First-principles data

formula & space group & theory & result \\
\hline
ordered InP$_{0.5}$As$_{0.5}$ & R$\bar{3}$m & r²SCAN & density of states within about 0.2 eV of the Fermi level 0.500 states/eV per atom; mean Fermi velocity 6.945 10⁵ m/s \\
ReTiS$_4$ & P$\bar{6}$m2 & PBE & density of states within about 0.2 eV of the Fermi level 0.721 states/eV per atom \\